Ni2AuSn (Cmcm), (001) surface, 6.5 Å film by GGA-PBE (remark: doubtful: it includes the strain energy of another functional's geometry) → surface energy γ 0.92 J/m2
rhombohedral LiNiOS(11-20) (R3m, rhombohedral), d<sub>slab</sub> = 4.6 Å by GGA-PBE → surface energy γ 0.83 J/m2
Cs2PtH6 (Fm-3m), (110) surface, 9.4 Å film by PET-OMat-S (machine-learned potential) → surface energy γ 0.15 J/m2
wurtzite InSb(10-10), d<sub>slab</sub> = 4.0 Å by GGA-PBEsol → surface energy γ 0.35 J/m2
orthorhombic CSi<sub>2</sub>(110) (Imma, orthorhombic), d<sub>slab</sub> = 7.6 Å by PET-OMat-S (machine-learned potential) → surface energy γ 1.14 J/m2
C11b WSi<sub>2</sub>(001), d<sub>slab</sub> = 15.6 Å by PET-MAD-S 1.6 (machine-learned potential) → surface energy γ 2.19 J/m2
ferroelectric LiTaO<sub>3</sub>(11-20), d<sub>slab</sub> = 10.3 Å by GGA-PBEsol → surface energy γ 1.34 J/m2
monoclinic HfZrSi<sub>2</sub>(100) (P2<sub>1</sub>/m, monoclinic), d<sub>slab</sub> = 10.6 Å by GGA-PBE → surface energy γ 1.80 J/m2